crystal & symmetry & system & theory & remark & result \\
\hline
Cu & No. 225 & free-standing (110) nanofilm (thickness 0.76 nm), 6-atomic-layer slab, ordered H adsorption on the top side at a coverage of 5.5 × 10¹⁴ atoms/cm², conduction along [001] at 300 K & DFT (r2SCAN) & not checked against measurements & Sharvin conductance per unit width with EF shifted by -0.2 eV 7.23 G₀/nm; Sharvin conductance per unit width with EF shifted by -0.1 eV 7.35 G₀/nm; Sharvin conductance per unit width with EF shifted by +0.1 eV 7.43 G₀/nm; Sharvin conductance per unit width with EF shifted by +0.2 eV 7.34 G₀/nm \\
AlNi & No. 221 & free-standing (100) nanofilm (thickness 0.72 nm), conduction along [010] at 300 K, ordered array of 6.1 hydrogen adatoms per nm² on the upper face of 5 atomic layers ending in aluminum on both sides & RPBE on rescaled r2SCAN geometries & not checked against measurements & Sharvin conductance per unit width with EF shifted by -0.2 eV 7.85 G₀/nm; Sharvin conductance per unit width with EF shifted by -0.1 eV 7.13 G₀/nm; Sharvin conductance per unit width with EF shifted by +0.1 eV 8.02 G₀/nm; Sharvin conductance per unit width with EF shifted by +0.2 eV 8.13 G₀/nm \\
ScAl3 & No. 221 & free-standing (111) nanofilm (thickness 3.07 nm), 13 monolayers, 300 K, transport along [1-21] & PBEsol on rescaled r2SCAN geometries & not checked against measurements & Sharvin conductance per unit width with EF shifted by -0.2 eV 17.6 G₀/nm; Sharvin conductance per unit width with EF shifted by -0.1 eV 15.3 G₀/nm; Sharvin conductance per unit width with EF shifted by +0.1 eV 14.8 G₀/nm; Sharvin conductance per unit width with EF shifted by +0.2 eV 15.2 G₀/nm \\
Ag & Fm-3m & free-standing 4.98 nm thick (111) film, 21 atomic layers, 300 K, current along [1-21] & PBEsol + non-self-consistent spin-orbit coupling on rescaled r2SCAN geometries & not checked against measurements & Sharvin conductance per unit width with EF shifted by -0.2 eV 52.8 G₀/nm; Sharvin conductance per unit width with EF shifted by -0.1 eV 53.3 G₀/nm; Sharvin conductance per unit width with EF shifted by +0.1 eV 54.1 G₀/nm; Sharvin conductance per unit width with EF shifted by +0.2 eV 54.3 G₀/nm \\
NbAs & No. 109 & free-standing (001) nanofilm (thickness 0.59 nm), thickness: 4 atomic layers, termination: asymmetric (Nb on top), top-side adsorbate: ordered F at 8.3 atoms/nm², temperature: 300 K, transport axis: in-plane <100> with the lower conductance & RPBE on rescaled r2SCAN geometries & not checked against measurements; functionals differ widely on its moments & G_ball/W 1.82 G₀/nm; area-normalized ballistic conductance 0.238 ×10¹⁵ S/m²; ballistic conductance per area normalized to the bulk value 4.45; ratio of electrical conductivity to that of the bulk for a common constant relaxation time 1.97; ballistic conductance normalised by that of the bare film for the same transport direction 0.511 \\
TiN & Fm-3m & free-standing 0.64 nm thick (100) film, 3 atomic layers, 300 K, current along [011] & PBEsol on rescaled r2SCAN geometries & not checked against measurements & G_ball/W 9.74 G₀/nm; area-normalized ballistic conductance 1.20 ×10¹⁵ S/m²; ballistic conductance per area normalized to the bulk value 0.943; ratio of electrical conductivity to that of the bulk for a common constant relaxation time 0.913 \\
W & No. 229 & free-standing (110) nanofilm (thickness 0.67 nm), 3-atomic-layer slab, ordered O adsorption on the top side at a coverage of 7 × 10¹⁴ atoms/cm², conduction along [001] at 300 K & RPBE on rescaled r2SCAN geometries & not checked against measurements & Sharvin conductance per unit width with EF shifted by -0.2 eV 8.19 G₀/nm; Sharvin conductance per unit width with EF shifted by -0.1 eV 7.66 G₀/nm; Sharvin conductance per unit width with EF shifted by +0.1 eV 7.87 G₀/nm; Sharvin conductance per unit width with EF shifted by +0.2 eV 7.91 G₀/nm \\
NiSi2 & No. 225 & free-standing (111) nanofilm (thickness 1.24 nm), 12-atomic-layer slab, both surfaces Si-terminated, unrelaxed spacing of 0.78 Å to the subsurface Ni layer, T = 300 K, transport along [10-1] & PBEsol on rescaled r2SCAN geometries & not checked against measurements & Sharvin conductance per unit width with EF shifted by -0.2 eV 6.31 G₀/nm; Sharvin conductance per unit width with EF shifted by -0.1 eV 6.64 G₀/nm; Sharvin conductance per unit width with EF shifted by +0.1 eV 9.93 G₀/nm; Sharvin conductance per unit width with EF shifted by +0.2 eV 10.2 G₀/nm \\
NiSi & No. 62 & free-standing (010) nanofilm (thickness 1.17 nm), 7-atomic-layer slab, ordered O adsorption on the top side at a coverage of 3.5 × 10¹⁴ atoms/cm², conduction along [100] at 300 K & RPBE on rescaled r2SCAN geometries & not checked against measurements & Sharvin conductance per unit width with EF shifted by -0.2 eV 5.80 G₀/nm; Sharvin conductance per unit width with EF shifted by -0.1 eV 6.69 G₀/nm; Sharvin conductance per unit width with EF shifted by +0.1 eV 7.47 G₀/nm; Sharvin conductance per unit width with EF shifted by +0.2 eV 7.72 G₀/nm \\
TiSi2 & No. 70 & free-standing (010) nanofilm (thickness 0.62 nm), cell axes a, b, c in order of increasing length, atomic layers: 9, termination: Si on both faces, unrelaxed outermost Si–Ti interlayer spacing: 0.72 Å, temperature: 300 K, transport direction: [10-1] & RPBE on rescaled r2SCAN geometries & not checked against measurements & Sharvin conductance per unit width with EF shifted by -0.2 eV 3.07 G₀/nm; Sharvin conductance per unit width with EF shifted by -0.1 eV 3.43 G₀/nm; Sharvin conductance per unit width with EF shifted by +0.1 eV 3.84 G₀/nm; Sharvin conductance per unit width with EF shifted by +0.2 eV 3.60 G₀/nm \\
MoP & No. 187 & free-standing (10-10) nanofilm (thickness 1.12 nm), 8 atomic planes, asymmetric terminations, P-terminated upper surface with an ordered array of 9.7 H adatoms per nm², 300 K, current parallel to [0001] & PBEsol on rescaled r2SCAN geometries & not checked against measurements & Sharvin conductance per unit width with EF shifted by -0.2 eV 9.58 G₀/nm; Sharvin conductance per unit width with EF shifted by -0.1 eV 7.61 G₀/nm; Sharvin conductance per unit width with EF shifted by +0.1 eV 7.13 G₀/nm; Sharvin conductance per unit width with EF shifted by +0.2 eV 7.96 G₀/nm \\
AlCo & No. 221 & free-standing (110) nanofilm (thickness 1.2 nm), 6 monolayers, 300 K, transport along [1-10] & DFT-PBEsol & not checked against measurements & G_ball/W 6.54 G₀/nm; area-normalized ballistic conductance 0.423 ×10¹⁵ S/m²; ballistic conductance per area normalized to the bulk value 0.970; ratio of electrical conductivity to that of the bulk for a common constant relaxation time 0.833 \\
AlMo3 & No. 223 & free-standing (111) nanofilm (thickness 0.75 nm), 11-atomic-layer slab, Al termination on both surfaces, 300 K, current ∥ [10-1] & PBEsol + non-self-consistent spin-orbit coupling on rescaled r2SCAN geometries & not checked against measurements & Sharvin conductance per unit width with EF shifted by -0.2 eV 2.38 G₀/nm; Sharvin conductance per unit width with EF shifted by -0.1 eV 2.04 G₀/nm; Sharvin conductance per unit width with EF shifted by +0.1 eV 3.16 G₀/nm; Sharvin conductance per unit width with EF shifted by +0.2 eV 2.43 G₀/nm \\
Cu3Al & Pmmn & free-standing 0.21 nm thick (100) film, with the a axis shorter than b, 1 atomic layer, 300 K, current along [001] & RPBE on rescaled r2SCAN geometries & not checked against measurements & G_ball/W 3.98 G₀/nm; area-normalized ballistic conductance 1.44 ×10¹⁵ S/m²; ballistic conductance per area normalized to the bulk value 1.54; ratio of electrical conductivity to that of the bulk for a common constant relaxation time 1.83 \\
AlIr & No. 221 & free-standing (110) nanofilm (thickness 1.06 nm), 5-atomic-layer slab, ordered N adsorption on the top side at a coverage of 7.9 × 10¹⁴ atoms/cm², conduction along [001] at 300 K & RPBE on rescaled r2SCAN geometries & not checked against measurements & G_ball/W 8.54 G₀/nm; area-normalized ballistic conductance 0.617 ×10¹⁵ S/m²; ballistic conductance per area normalized to the bulk value 1.79; ratio of electrical conductivity to that of the bulk for a common constant relaxation time 1.63; ballistic conductance normalised by that of the bare film for the same transport direction 0.795 \\
Co & No. 225 & free-standing (111) nanofilm (thickness 1 nm), 5 monolayers, 300 K, transport along [1-21] & RPBE on rescaled PBEsol geometries & not checked against measurements; a lower magnetic state may have been missed & Sharvin conductance per unit width with EF shifted by -0.2 eV 14.7 G₀/nm; Sharvin conductance per unit width with EF shifted by -0.1 eV 14.5 G₀/nm; Sharvin conductance per unit width with EF shifted by +0.1 eV 16.7 G₀/nm; Sharvin conductance per unit width with EF shifted by +0.2 eV 15.9 G₀/nm \\
Mo & No. 229 & free-standing (110) nanofilm (thickness 1.12 nm), 5-atomic-layer slab, ordered F adsorption on the top side at a coverage of 7.1 × 10¹⁴ atoms/cm², conduction along [001] at 300 K & PBEsol on rescaled r2SCAN geometries & not checked against measurements & Sharvin conductance per unit width with EF shifted by -0.2 eV 15.8 G₀/nm; Sharvin conductance per unit width with EF shifted by -0.1 eV 16.0 G₀/nm; Sharvin conductance per unit width with EF shifted by +0.1 eV 15.7 G₀/nm; Sharvin conductance per unit width with EF shifted by +0.2 eV 16.3 G₀/nm \\
WC & P-6m2 & free-standing 2.98 nm thick (0001) film, 21 atomic layers, both faces W-terminated, 300 K, current along [11-20] & RPBE on rescaled r2SCAN geometries & not checked against measurements & G_ball/W 12.1 G₀/nm; area-normalized ballistic conductance 0.313 ×10¹⁵ S/m²; ballistic conductance per area normalized to the bulk value 1.14; ratio of electrical conductivity to that of the bulk for a common constant relaxation time 1.10 \\
TiSi & No. 62 & free-standing (010) nanofilm (thickness 0.18 nm), thickness 1 ML, temperature 300 K, current direction [100] & RPBE on rescaled r2SCAN geometries & not checked against measurements; partly reconstructed from the ideal cut; functionals differ widely on its moments; gapped, so only thermal carriers conduct and the value is very unsure & G_ball/W 0.0497 G₀/nm; area-normalized ballistic conductance 0.0210 ×10¹⁵ S/m²; ballistic conductance per area normalized to the bulk value 0.0863; ratio of electrical conductivity to that of the bulk for a common constant relaxation time 0.0337 \\
Pt & No. 225 & free-standing (110) nanofilm (thickness 0.69 nm), 5 monolayers, 300 K, transport along [001] & PBEsol + non-self-consistent spin-orbit coupling & not checked against measurements & Sharvin conductance per unit width with EF shifted by -0.2 eV 9.26 G₀/nm; Sharvin conductance per unit width with EF shifted by -0.1 eV 10.5 G₀/nm; Sharvin conductance per unit width with EF shifted by +0.1 eV 8.90 G₀/nm; Sharvin conductance per unit width with EF shifted by +0.2 eV 8.53 G₀/nm \\
Ru & No. 194 & free-standing (11-20) nanofilm (thickness 1.35 nm), 10 monolayers, 300 K, transport along [0001] & RPBE on rescaled r2SCAN geometries & not checked against measurements; functionals differ widely on its moments & G_ball/W 18.0 G₀/nm; area-normalized ballistic conductance 1.02 ×10¹⁵ S/m²; ballistic conductance per area normalized to the bulk value 0.618; ratio of electrical conductivity to that of the bulk for a common constant relaxation time 0.337; G↑/(G↑ + G↓) in the ballistic limit (↑ = majority spin) 50 % \\
Ir & No. 225 & free-standing (110) nanofilm (thickness 1.36 nm), 10 monolayers, 300 K, transport along [1-10] & PBEsol on rescaled r2SCAN geometries & not checked against measurements & G_ball/W 27.1 G₀/nm; area-normalized ballistic conductance 1.55 ×10¹⁵ S/m²; ballistic conductance per area normalized to the bulk value 0.758; ratio of electrical conductivity to that of the bulk for a common constant relaxation time 0.526 \\
CoSi & P213 & free-standing 0.66 nm thick (100) film, 12 atomic layers, both faces Co/Si-terminated and cut 0.87 Å above the next Co/Si layer, with 5.2 H atoms/nm² adsorbed in an ordered layer on the top face, 300 K, current along the more conductive in-plane <100> axis & PBEsol on rescaled r2SCAN geometries & not checked against measurements & Sharvin conductance per unit width with EF shifted by -0.2 eV 2.11 G₀/nm; Sharvin conductance per unit width with EF shifted by -0.1 eV 2.92 G₀/nm; Sharvin conductance per unit width with EF shifted by +0.1 eV 3.93 G₀/nm; Sharvin conductance per unit width with EF shifted by +0.2 eV 2.87 G₀/nm \\
NbP & No. 109 & free-standing (112) nanofilm (thickness 0.44 nm), asymmetric slab of 4 atomic layers, Nb-terminated top surface, T = 300 K, transport along [11-1] & PBEsol + non-self-consistent spin-orbit coupling on rescaled r2SCAN geometries & not checked against measurements; very sensitive to the Fermi level & Sharvin conductance per unit width with EF shifted by -0.2 eV 3.59 G₀/nm; Sharvin conductance per unit width with EF shifted by -0.1 eV 1.56 G₀/nm; Sharvin conductance per unit width with EF shifted by +0.1 eV 1.49 G₀/nm; Sharvin conductance per unit width with EF shifted by +0.2 eV 2.66 G₀/nm \\
Rh & No. 225 & free-standing (111) nanofilm (thickness 1.1 nm), 5-atomic-layer slab, ordered O adsorption on the top side at a coverage of 8 × 10¹⁴ atoms/cm², conduction along [1-21] at 300 K & RPBE on rescaled r2SCAN geometries & not checked against measurements; functionals differ widely on its moments & Sharvin conductance per unit width with EF shifted by -0.2 eV 21.5 G₀/nm; Sharvin conductance per unit width with EF shifted by -0.1 eV 23.2 G₀/nm; Sharvin conductance per unit width with EF shifted by +0.1 eV 20.7 G₀/nm; Sharvin conductance per unit width with EF shifted by +0.2 eV 20.4 G₀/nm \\
PtAl & P213 & free-standing 1.69 nm thick (111) film, 24 atomic layers, unlike faces with the top one Pt-terminated and cut 0.87 Å above the next Al layer, 300 K, current along [1-21] & RPBE on rescaled r2SCAN geometries & not checked against measurements & G_ball/W 4.48 G₀/nm; area-normalized ballistic conductance 0.203 ×10¹⁵ S/m²; ballistic conductance per area normalized to the bulk value 0.877; ratio of electrical conductivity to that of the bulk for a common constant relaxation time 0.468 \\
AlRu & No. 221 & free-standing (100) nanofilm (thickness 1.04 nm), conduction along [011] at 300 K, ordered array of 5.6 nitrogen adatoms per nm² on the upper face of 7 atomic layers ending in aluminum on both sides & RPBE on rescaled r2SCAN geometries & not checked against measurements & Sharvin conductance per unit width with EF shifted by -0.2 eV 10.4 G₀/nm; Sharvin conductance per unit width with EF shifted by -0.1 eV 8.77 G₀/nm; Sharvin conductance per unit width with EF shifted by +0.1 eV 6.82 G₀/nm; Sharvin conductance per unit width with EF shifted by +0.2 eV 6.49 G₀/nm \\
AlRh & No. 221 & free-standing (110) nanofilm (thickness 0.21 nm), thickness 1 ML, temperature 300 K, current direction [001] & DFT (r2SCAN) & not checked against measurements; magnetic here, unlike the bulk, perhaps spuriously & G_ball/W 2.81 G₀/nm; area-normalized ballistic conductance 1.03 ×10¹⁵ S/m²; ballistic conductance per area normalized to the bulk value 2.20; ratio of electrical conductivity to that of the bulk for a common constant relaxation time 1.47; G↑/(G↑ + G↓) in the ballistic limit (↑ = majority spin) 39 % \\
Nb & No. 229 & free-standing (110) nanofilm (thickness 0.7 nm), 3 monolayers, 300 K, transport along [1-1-1] & RPBE on rescaled r2SCAN geometries & not checked against measurements & G_ball/W 12.9 G₀/nm; area-normalized ballistic conductance 1.42 ×10¹⁵ S/m²; ballistic conductance per area normalized to the bulk value 0.771; ratio of electrical conductivity to that of the bulk for a common constant relaxation time 0.731 \\
Al & No. 225 & free-standing (110) nanofilm (thickness 1.83 nm), 13 monolayers, 300 K, transport along [001] & RPBE on rescaled r2SCAN geometries & not checked against measurements & Sharvin conductance per unit width with EF shifted by -0.2 eV 27.9 G₀/nm; Sharvin conductance per unit width with EF shifted by -0.1 eV 28.5 G₀/nm; Sharvin conductance per unit width with EF shifted by +0.1 eV 31.2 G₀/nm; Sharvin conductance per unit width with EF shifted by +0.2 eV 30.7 G₀/nm \\
MoSi2 & No. 139 & free-standing (101) nanofilm (thickness 0.59 nm), 6-atomic-layer slab, both surfaces Si-terminated, unrelaxed spacing of 0.99 Å to the subsurface Mo layer, ordered F adlayer (7.4 atoms/nm²) on the top surface, T = 300 K, transport along [010] & DFT (r2SCAN) & not checked against measurements & Sharvin conductance per unit width with EF shifted by -0.2 eV 3.05 G₀/nm; Sharvin conductance per unit width with EF shifted by -0.1 eV 3.19 G₀/nm; Sharvin conductance per unit width with EF shifted by +0.1 eV 3.22 G₀/nm; Sharvin conductance per unit width with EF shifted by +0.2 eV 3.44 G₀/nm \\
Pd2Si & P-62m & free-standing 0.56 nm thick (10-10) film, 7 atomic layers, both faces Pd-terminated and cut 0.34 Å above the next Si layer, 300 K, current along [1-210] & RPBE on rescaled r2SCAN geometries & not checked against measurements & G_ball/W 2.45 G₀/nm; area-normalized ballistic conductance 0.334 ×10¹⁵ S/m²; ballistic conductance per area normalized to the bulk value 0.930; ratio of electrical conductivity to that of the bulk for a common constant relaxation time 0.609 \\